| Crystal | Method | Remark | Formation energy for charge state q = 0, with μ_Cs from body-centered cubic Cs [eV] |
|---|---|---|---|
| Cs adatom on free-standing monolayer 2H-WSe2 | rev-vdW-DF2 | depends on the cell's size; not checked against measurements | -0.58 |